Tc incorporated on the In sublattice in bixbyite In2O3 (charge +3, spin 1/2, on the In site with 6 O at a mean 2.19 Å, about C2 symmetry, nucleus: In with 6 O at 2.10 to 2.34 Å, 3.4 Å from the atom with the most spin, mean of 2 alike) was studied in DD-PBE0 on HSE06 geometries (remark: the isotropic part lacks core polarization), where its ¹¹⁵In isotropic hyperfine constant equals 95.2 MHz and its axial hyperfine parameter b for indium-115 (with A∥ = a + 2b) equals 5.64 MHz.